Calculated properties

amorphous Ga-Zn oxide (Ga:Zn = 1:1), Ga atom (bonded to 4 O; 3.18 Å from the defect) at an O vacancy holding one H (charge -1; as H on metal; the missing O was bonded to 2 Ga and 1 Zn; nearest metals Ga at 1.4 Å, Ga at 2.0 Å, Zn at 2.0 Å, Ga at 3.3 Å and Ga at 3.5 Å) by r2SCAN meta-GGA (remark: such values missed their lab check; a learned potential made the glass; metals trap two of the electrons; includes a lasting rearrangement of the glass) -> ⁷¹Ga quadrupole coupling constant (C_Q) 15.2 MHz, EFG asymmetry parameter η 0.23
amorphous multicomponent oxide with In, Ga and Zn cations in a mole ratio of 1:4:1, Ga atom (bonded to 5 O at 1.85 to 1.98 Å), defect-free quenched configuration #3 by LAK on r2SCAN geometries (remark: such values missed their lab check; a learned potential made the glass) -> ⁷¹Ga quadrupole coupling constant (C_Q) 18.2 MHz
amorphous In-Ga oxide (In:Ga = 1:2), Ga atom (bonded to 5 O; 3.49 Å from the defect) at an O vacancy holding one H (charge +1; as H on metal; the missing O was bonded to 2 In and 1 Ga; nearest metals Ga at 1.7 Å, In at 2.1 Å, In at 2.3 Å, Ga at 3.4 Å and Ga at 3.5 Å) by LAK on r2SCAN geometries (remark: such values missed their lab check; a learned potential made the glass) -> ⁷¹Ga quadrupole coupling constant (C_Q) 24.8 MHz
amorphous Ga-Zn oxide (Ga:Zn = 5:1), Ga atom (bonded to 4 O; to 5 O without the defect; 3.45 Å from the defect) at interstitial H (charge +1; as a hydroxyl; nearest metals Ga at 2.3 Å, Zn at 2.4 Å, Zn at 2.8 Å, Ga at 3.0 Å and Ga at 3.3 Å) by HSE06 on r2SCAN geometries (remark: such values missed their lab check; a learned potential made the glass) -> ⁷¹Ga quadrupole coupling constant (C_Q) 31.8 MHz
amorphous gallium-zinc oxide (2:1 Ga:Zn), Ga atom (with a share of the trapped electrons; neighbours O at 1.83, 1.83 and 2.00 Å; nearest metal Ga at 2.42 Å; 1.48 Å from the defect) at an O vacancy with one H 3.6 Å away (charge -1; as H on metal; the missing O was bonded to 2 Ga and 1 Zn; the metals nearest to the vacant site are Ga at 1.5 Å, Ga at 1.6 Å, Zn at 2.1 Å, Ga at 3.2 Å and Ga at 3.2 Å) by HSE06 on r2SCAN geometries (remark: such values missed their lab check; a learned potential made the glass; metals trap two of the electrons; includes a lasting rearrangement of the glass) -> ⁷¹Ga quadrupole coupling constant (C_Q) 27.8 MHz, EFG asymmetry parameter η 0.82
amorphous indium-gallium oxide (1:5 In:Ga), Ga atom (bonded to 5 O; 3.76 Å from the defect) at an O vacancy with one H 2.9 Å away (charge -1; as H on metal; the missing O was bonded to 4 Ga; the metals nearest to the vacant site are Ga at 1.4 Å, Ga at 1.5 Å, Ga at 2.4 Å, Ga at 3.5 Å and Ga at 3.8 Å) by LAK on r2SCAN geometries (remark: such values missed their lab check; a learned potential made the glass; metals trap two of the electrons, and in HSE06 such forms are almost never as stable as charge +1) -> ⁷¹Ga quadrupole coupling constant (C_Q) -25.3 MHz
amorphous In-Ga oxide (In:Ga = 1:1), Ga atom (bonded to 5 O; 2.72 Å from the defect) at an O vacancy holding two H (charge +2; as one H on metal and a hydroxyl; the missing O was bonded to 2 In and 1 Ga; nearest metals Ga at 1.8 Å, In at 2.3 Å, In at 2.9 Å, In at 3.7 Å and Ga at 3.7 Å) by HSE06 on r2SCAN geometries (remark: such values missed their lab check; a learned potential made the glass) -> ⁷¹Ga quadrupole coupling constant (C_Q) -23.3 MHz
amorphous form of Ga2O3, Ga atom (bonded to 5 O; 3.72 Å from the defect) at an O vacancy with one H 2.3 Å away (charge -1; as H on metal; the missing O was bonded to 3 Ga; the metals nearest to the vacant site are Ga at 1.0 Å, Ga at 1.7 Å, Ga at 3.0 Å, Ga at 3.5 Å and Ga at 3.6 Å) by LAK on r2SCAN geometries (remark: such values missed their lab check; a learned potential made the glass; metals trap two of the electrons; includes a lasting rearrangement of the glass; the sign means little, as η is near 1) -> ⁷¹Ga quadrupole coupling constant (C_Q) -14.7 MHz
amorphous multicomponent oxide with In, Ga and Zn cations in a mole ratio of 1:3:2, Ga atom (bonded to 4 O at 1.82 to 1.91 Å), defect-free quenched configuration #6 by LAK on r2SCAN geometries (remark: such values missed their lab check; a learned potential made the glass) -> ⁷¹Ga quadrupole coupling constant (C_Q) 17.2 MHz
amorphous In-Ga-Zn oxide (In:Ga:Zn = 1:1:2), Ga atom (bonded to 4 O; 3.19 Å from the defect) at an O vacancy holding one H (charge +1; as H on metal; the missing O was bonded to 2 Ga and 1 Zn; nearest metals Ga at 1.8 Å, Zn at 2.2 Å, Ga at 2.9 Å, Zn at 3.1 Å and Zn at 3.2 Å) by HSE06 on r2SCAN geometries (remark: such values missed their lab check; a learned potential made the glass; includes a lasting rearrangement of the glass; the sign means little, as η is near 1) -> ⁷¹Ga quadrupole coupling constant (C_Q) 22.2 MHz
amorphous multicomponent oxide with In, Ga and Zn cations in a mole ratio of 1:1:4, Ga atom (bonded to 4 O; 3.15 Å from the defect) at interstitial H (charge -1; as H on metal; nearest metals Zn at 1.6 Å, Zn at 1.8 Å, Zn at 2.7 Å, Zn at 3.0 Å and Ga at 3.1 Å) by LAK on r2SCAN geometries (remark: such values missed their lab check; a learned potential made the glass; usually not the lowest form at this charge) -> ⁷¹Ga quadrupole coupling constant (C_Q) -10.8 MHz
amorphous indium-gallium oxide (2:1 In:Ga), Ga atom (bonded to 5 O; 3.47 Å from the defect) at an O vacancy holding one H (charge -1; as H on metal; the missing O was bonded to 3 In and 1 Ga; nearest metals In at 1.9 Å, Ga at 2.1 Å, In at 2.1 Å, In at 2.6 Å and In at 3.3 Å) by r2SCAN meta-GGA (remark: such values missed their lab check; a learned potential made the glass; the structure isn't a minimum in HSE06; it may ionize in a larger cell; metals trap two of the electrons, and in HSE06 such forms are almost never as stable as charge +1) -> ⁷¹Ga quadrupole coupling constant (C_Q) -14.3 MHz, EFG asymmetry parameter η 0.60
amorphous form of InGaZnO4, Ga atom (bonded to 4 O; 3.89 Å from the defect) at an O vacancy holding one H (charge -1; as H on metal; the missing O was bonded to 3 In and 1 Zn; nearest metals In at 2.1 Å, In at 2.1 Å, In at 2.4 Å, Zn at 2.4 Å and Zn at 3.0 Å) by LAK on r2SCAN geometries (remark: such values missed their lab check; a learned potential made the glass; it may ionize in a larger cell; metals trap two of the electrons, and in HSE06 such forms are almost never as stable as charge +1) -> ⁷¹Ga quadrupole coupling constant (C_Q) 10.5 MHz
amorphous multicomponent oxide with In, Ga and Zn cations in a mole ratio of 2:3:1, Ga atom (with a share of the trapped electrons; neighbours O at 1.88, 1.90 and 1.95 Å; nearest metal In at 2.63 Å; 1.7 Å from the defect) at an O vacancy (charge 0; the missing O was bonded to 1 In, 2 Ga and 1 Zn; nearest metals In at 1.6 Å, Ga at 1.7 Å, Ga at 2.3 Å, Zn at 2.8 Å and Ga at 3.4 Å) by r2SCAN meta-GGA (remark: such values missed their lab check; a learned potential made the glass) -> ⁷¹Ga quadrupole coupling constant (C_Q) -13.1 MHz, EFG asymmetry parameter η 0.41
amorphous gallium-zinc oxide (1:2 Ga:Zn), Ga atom (bonded to 4 O; 3.89 Å from the defect) at interstitial H (charge +1; as a hydroxyl; nearest metals Zn at 2.4 Å, Zn at 2.5 Å, Ga at 2.6 Å, Zn at 2.7 Å and Ga at 3.4 Å) by r2SCAN meta-GGA (remark: such values missed their lab check; a learned potential made the glass; includes a lasting rearrangement of the glass) -> ⁷¹Ga quadrupole coupling constant (C_Q) 11.5 MHz, EFG asymmetry parameter η 0.84
amorphous multicomponent oxide with In, Ga and Zn cations in a mole ratio of 1:2:1, Ga atom (bonded to 5 O; 2.63 Å from the defect) at interstitial H (charge -1; as H on metal; nearest metals Zn at 1.6 Å, Ga at 1.8 Å, Ga at 2.6 Å, Ga at 3.2 Å and In at 3.2 Å) by r2SCAN meta-GGA (remark: such values missed their lab check; a learned potential made the glass; usually not the lowest form at this charge; includes a lasting rearrangement of the glass) -> ⁷¹Ga quadrupole coupling constant (C_Q) -17.2 MHz, EFG asymmetry parameter η 0.62